Computed values

With r2SCAN meta-GGA, we obtain for an unbroken Ge-Si bond near the SiO2-on-Ge(001) interface (0.2 Å into the amorphous SiO2 from interface 2, at a site bonded to 2 Ge + 1 O + 1 Si) (remark: one site in one model; shallow levels aren't counted; a lower state of another sort isn't counted) a charge state stable for all Fermi levels in the Ge band gap of 0.00 e.